Simulation summary

Compound; Case; Theory; Remark; Energy of the transition state relative to the gas-phase reactant [eV]
elementary step RuF5* → RuF4* + F* on Si-covered Ru(0001) with 11.8 preadsorbed Si atoms per nm²; in-plane cell area 1.02 nm²; r2SCAN+rVV10//rev-vdW-DF2; "the same calculation in rev-vdW-DF2 missed its lab check on clean surfaces' barriers; the layer has a lower arrangement that the search missed; an earlier saddle may be higher; a reactant or product has no intact minimum; further bonds break past the saddle"; -5.47
splitting of surface-bound Si2H6 into 2 surface-bound SiH3 fragments on molybdenum(110) with a pre-existing bromine coverage of 3.6 atoms per nm²; in-plane cell area 1.12 nm²; optB88-vdW//rev-vdW-DF2; "the same calculation in rev-vdW-DF2 missed its lab check on clean surfaces' barriers; the barrier may be far too high, as the path may not begin at the reactant's lowest pose; only an estimate, as no saddle converged"; -3.10